| crystal | space group | case | functional | net spin moment of the cell [μB] | largest spin moment on one atom [μB] |
|---|---|---|---|---|---|
| CuRhF6 | P-31c | O substituting for F, 2.78% O | AM05 | 12.99 | 0.865 |